Compound; Symmetry; System; Theory; Result
TiNbMo5; Fmm2; +1% uniaxial strain along [010], other dimensions held; GGA-PBEsol; "electronic density of states near the Fermi level (within about 0.2 eV) 0.822 states/eV per atom; energy relative to the unstrained structure 1.491 meV atom⁻¹; uniaxial stress (+ tensile, − compressive) 3.483 GPa"
Sr4GeTeSe4; I4/m; -; r²SCAN; "ρ_calc 4.698 g/cm³; mean distance to the closest neighbouring atom 3.053 Å; lattice parameter a 9.932 Å; unit cell dimension c 6.210 Å; ⟨dNN⟩ (Sr site, 6-fold coordination) 3.149 Å"